Cd6S2SeTe3 [P3m1] by r²SCAN → ρ 5.412 g/cc, mean distance to the closest neighbouring atom 2.661 Å, cell parameter a 4.425 Å, c-axis lattice parameter 21.72 Å, ⟨d_NN⟩ (Cd site, 4-fold coordination) 2.716 Å
triclinic InGa2N2Sb [P1, #1] by r²SCAN → V/N 17.3 A^3/atom